DFT (PBE) predicts that a (1 1 0)-oriented cubic AuCdSb surface [F-43m, cubic] (slab thickness = 7.1 Å) has a WF of 4.48 eV. DFT-LDA predicts that the (1 0 0) facet of orthorhombic lanthanum lutetium oxide (LaLuO3) [Pnma, orthorhombic] (slab thickness = 5.9 Å) has an ionisation energy of 5.53 eV. HSEsol predicts that a (1 1 0)-oriented chalcopyrite cadmium germanium arsenide surface (slab thickness = 12.6 Å) has a computed band gap E_g of 1.18 eV. Experimentally, bulk CdGeAs2 (I-42d) has a band gap of 0.53 eV (0 K). SevenNet-0 (machine-learned potential) predicts that the neutral O interstitial in beta-strontium disilicide (30-site supercell, μ_Sr at the Sr-rich limit) has a defect formation energy of -3.70 eV. rVV10 predicts that monoclinic W2MoS6 [Cm, monoclinic] has an a-axis lattice constant of 16.72 Å, a cell length b of 3.217 Å, a cell length c of 6.474 Å, a D_calc of 6.529 g/cm3, a mean nearest-neighbour (NN) spacing of 2.436 Å and a β (conventional cell) of 106.7 °. revPBE predicts that tetragonal MnCoNi6 [P4/mmm, tetragonal] has a computed band gap E_g of 0.00 eV. MACE-MPA-0 (machine-learned potential) gives a (10-10)-oriented NiAs-type chromium monotelluride surface [P6_3/mmc, hexagonal] (slab thickness = 14.3 Å) a surface energy of 0.46 J m⁻². DFT (PBE) predicts that the (010) surface of HfTiSi4 [Amm2] (7.2 Å film) has a mean nearest-neighbour (NN) spacing of 2.496 Å, a slab thickness d between the centres of the outermost atoms of 6.030 Å and a minimum interatomic distance of 2.369 Å. r2SCAN meta-GGA predicts that a neutral vacant Sn site (site 1 of 2) in orthorhombic HfSn3O8 [C222, orthorhombic] (supercell of 36 atoms) has a mean outward displacement of first-shell atoms from the defect site of 0.249 Å and a maximum change in position of a host atom of 0.703 Å. PBE+D3(BJ) gives a sheet of BiSbTe3 an ionisation energy of 5.08 eV. r²SCAN+D3(BJ) predicts that orthorhombic AlGaB2N4 [Amm2, orthorhombic] (remark: doubtful: it includes the strain energy of another functional's geometry) has an E_mix (ref. AlB3N4 and AlGa3N4, both Amm2) of 152.0 meV/atom. DFT (PBEsol) gives a (1 1 0)-oriented rock-salt cadmium oxide surface (slab thickness = 6.7 Å) (remark: doubtful) a mean density of states in a window of roughly ±0.2 eV centred on E_F of 0.145 states/eV per atom. PW91 predicts that tetragonal Al4Sb2AsBi [I-42m, tetragonal] (remark: doubtful: it includes the strain energy of another functional's geometry) has a formation energy from the elements of -0.21 eV atom⁻¹. SCAN predicts that P at the N position in orthorhombic Ti2NbCN2 [Immm, orthorhombic] (dopant: P, 10%) has a mean density of states in a window of roughly ±0.4 eV centred on E_F of 0.363 states/eV per atom. DFT (PBEsol) gives trigonal Au2Cu2InSn3 [P3m1, trigonal] a mean density of states in a window of roughly ±0.4 eV centred on E_F of 0.313 states/eV per atom. DFT (PBE) gives AgCuSnSe3 [Cm] (remark: doubtful: it includes the strain energy of another functional's geometry) a formation energy from the elements of -0.25 eV atom⁻¹.